{"compound": "Hf3Zr3Al2C2", "space_group": "Cm", "method": "r²SCAN", "mean Zr–neighbor distance (2 nearest neighbors) [Å]": 2.321, "mean Hf–neighbor distance (2 nearest neighbors) [Å]": 2.269}
{"compound": "HfZr2O", "space_group": "C2", "method": "r²SCAN", "mean Zr–neighbor distance (2 nearest neighbors) [Å]": 2.276, "mean Hf–neighbor distance (2 nearest neighbors) [Å]": 2.234}